Simulation summary

HfTa2NbN4(11-20) (P3m1, No. 156), film thickness 6.0 Å by r²SCAN+SOC => work function 4.0 eV
Tl2ReCl2Br4 (C2/m), (110) surface, 17.2 Å film by PBEsol (remark: not the ground state) => electron affinity 5.0 eV
Co2Ni3Si10 (I4/mmm), Sb substituting for Si (site 3 of 3), 5% Sb by r²SCAN => density of states within about 0.4 eV of the Fermi level 0.173 states/eV per atom
YPd8Ga4 (C2/m, No. 12), Hg(Ga), 1 of 8 replaced by PBEsol (remark: doubtful: it relaxed to a cell whose proportions differ from the given one's by over 8%) => density of states within about 0.4 eV of the Fermi level 0.404 states/eV per atom